Simulation summary

Crystal & Case & Functional & Remark & Relative energy of substitutional Ta, referenced to the most stable Ta state there [eV] & Energy difference between the substitutional Ta–vacancy pair on Rh sites and the most stable state of Ta there [eV] \\
\hline
interfacial diffusion of Ta along the N-terminated Rh(111)–TiN(111) coincidence boundary & 16:13 surface unit cells, twist angle 13.9°, in-plane strain in TiN of -0.4% and -0.4% & RPBE & the same calculation in r2SCAN missed its lab check; an idealized interface & 0.00 & 0.29 \\